Simulation summary

1. TiCoAl (100) surface [I4mm, tetragonal], 5.6 Å thick film: PBEsol+SOC (remark: doubtful) work function 3.92 eV
2. Ta4W5Mo [P4/mmm], (110) surface, 9.0 Å film: PBEsol work function 4.77 eV
3. DyHg (110) surface [Pm-3m, cubic], 5.2 Å thick film: PBEsol work function 3.30 eV
4. Ti3Te [Pm-3m], (111) surface, 9.4 Å film: HSE06 work function 3.88 eV
5. Ca2Pd2Bi [P4/mbm], (100) surface, 11.6 Å film: HSE06 work function 2.84 eV
6. Ba<sub>2</sub>PtPd (100) surface [P2<sub>1</sub>/m, monoclinic], 11.4 Å thick film: r2SCAN work function 2.58 eV
7. Ta4Nb4Mo [I4/mmm], (100) surface, 9.8 Å film: HSE06 work function 3.60 eV
8. ZrPdAg (110) surface [I4mm, tetragonal], 12.3 Å thick film: PBEsol work function 4.33 eV
9. orthorhombic PtGe (110) surface, 7.8 Å thick film: WC work function 4.72 eV
10. Zr2TiSi2 [P4/mbm], (100) surface, 3.4 Å film: HISS work function 3.59 eV
11. TiVMo<sub>2</sub>N<sub>4</sub> (11-20) surface [P-6m2, hexagonal], 4.2 Å thick film: HSE12 work function 3.88 eV
12. TeAsCl, O atom occupying a Cl lattice site in a sheet, 1/12 substitution: PBEsol (remark: doubtful) work function 5.30 eV